breakdown of CCCC already adsorbed on Ni/Si-terminated NiSi(111) into CCC* and adsorbed C; harmonic transition-state theory on rev-vdW-DF2 (remark: this method missed its lab check on barriers; the surface itself rearranges; the saddle has no imaginary mode on a rigid slab; the barrier may be too low, as DFT didn't follow the whole path; the barrier may be far too high, as the path may not begin at the reactant's lowest pose); base-10 logarithm of the per-site reverse rate constant in s⁻¹ at 300 °C and unit coverages -1.7
TaNiAs (Pnma), r2SCAN structure, axes b < a < c; r2SCAN + Boltzmann transport with a constant relaxation time (remark: this method missed its lab check on Hall coefficients for a constant mean free path; a component's sign depends on the scattering that is assumed); 295 K ordinary Hall coeff. (low field, B along a, − for electrons, + for holes) 12.6 ×10⁻¹⁰ m³/C; normal Hall coefficient at 295 K (low field along b, negative for n-type conduction) 51.1 ×10⁻¹⁰ m³/C; 295 K low-field ordinary Hall coefficient (B along c, electrons negative, holes positive) -1.59 ×10⁻¹⁰ m³/C; orientation-averaged normal Hall coefficient at 295 K (low field, negative for n-type conduction) 20.7 ×10⁻¹⁰ m³/C
wurtzite GaN (P63mc), ruthenium interstitial defect, chemical potentials referenced to the elemental phases; HSE06 (remark: a lower state may be missing; a hybrid suits this metal reservoir poorly; not checked against measurements); energy of defect formation with the Fermi level at the gap centre 6.09 eV; preferred defect charge q with the electron chemical potential at mid-gap 2 e; ΔEf(q = +2) with the Fermi energy at the VBM 2.88 eV; ΔEf(q = 0) with the Fermi energy at the VBM 8.01 eV
Σ33 [1-10](118) symmetrical tilt grain boundary in body-centered cubic molybdenum; RPBE (remark: the same calculation in r2SCAN missed its lab check); excess energy of the grain boundary per unit area 1.783 J m⁻²
Cu at an Ti site in a-TiN, mean of the per-site values; RPBE on r2SCAN geometries (remark: not checked against measurements; a learned potential made the glass); E_sub (vs. bulk Cu and bulk Ti) 2.96 eV
gaseous RuHF3, name: trifluorohydridoruthenium; binary-encounter-Bethe (BEB) theory on Hartree-Fock orbitals with an ωB97M-V threshold (remark: not checked against measurements; Hartree-Fock's electronic state may differ from DFT's; a ground state's spin is unsure); total electron-impact ionization cross section at the peak 7.65 Å²; incident electron energy at maximum ionization cross section 110 eV
SiH4 adsorbed on TiN(111), with a full layer of F in the places of the next N, coverage 1.08 per nm², intact; r2SCAN+rVV10 (remark: an idealized termination); surface deformation energy 0.00 eV; E_def(adsorbate) 0.00 eV; interaction energy of the strained adsorbate and surface in the distortion/interaction analysis -0.19 eV; non-local dispersion part of the adsorption energy -0.14 eV; ΔE_ZPE on adsorption 0.03 eV; largest harmonic wavenumber of the adsorbed species 2237 cm⁻¹
the reaction SiF3N(CH3)2* → N(CH3)2* + SiF3* on Si-terminated Mo3Si(110); optB88-vdW//rev-vdW-DF2 (remark: the same calculation in rev-vdW-DF2 missed its lab check; DFT didn't follow the whole path); activation barrier relative to the adsorbed reactant 0.40 eV; ETS − E(gas-phase reactant) -0.28 eV
a single Rh adatom at a close-packed step of Cu(100); transition-state theory on r2SCAN+rVV10 (remark: this method missed its lab check on barriers; the adatom is metastable, as it's lower once it enters or rearranges the surface); adatom jump rate per path on the terrace at 25 °C 0.0013 s⁻¹; adatom jump rate per path on the terrace at 100 °C 1.7 s⁻¹; adatom jump rate per path on the terrace at 250 °C 5800 s⁻¹; adatom jump rate per path on the terrace at 400 °C 540000 s⁻¹
amorphous SiO2 film surface with an areal OH density of 4.1/nm², reaction O-H* + Ru(tmm)(CO)3 → O-Ru(CO)3(tmm·H)* (Ru(tmm)(CO)3 = tricarbonyl(trimethylenemethane)ruthenium) at a full inhibitor layer of acetic acid (bound by AcOH + OH* → C2H3O2* + H2O; 3.4 per nm²), 1.45 nm² supercell; ωB97M-V//r2SCAN+rVV10 (remark: not checked against measurements; one patch of a glass that a learned potential made; the slab has a lower form); energy change of reaction from isolated reactants to adsorbed products 0.58 eV
amorphous GaZnO_x (Ga/Zn = 2/1), O atom (bonded to 2 Ga and 1 Zn; to 3 Ga and 1 Zn without the defect; 2.71 Å from the defect) at interstitial H (charge -1; as H on metal; nearest metals Ga at 1.6 Å, Ga at 2.1 Å, Ga at 2.9 Å, Zn at 3.1 Å and Zn at 3.2 Å); LAK on r2SCAN geometries (remark: such values missed their lab check; a learned potential made the glass; usually not the lowest form at this charge; includes a lasting rearrangement of the glass); ¹⁷O quadrupole coupling constant (C_Q) 2.70 MHz
H–Si(100)(2×1) with one Si–H bond per dimer atom, Ta atom (bonded to H and 5 Cl) of intact adsorbed TaCl5, adsorbate coverage of 0.85 per nm²; r2SCAN+rVV10; Ta-H bond distance 2.01 angstrom; smallest bond length d(Ta–Cl) 2.25 angstrom; largest bond length d(Ta–Cl) 2.33 angstrom; height h above the top non-H atom of the adsorbate-free slab 3.2 angstrom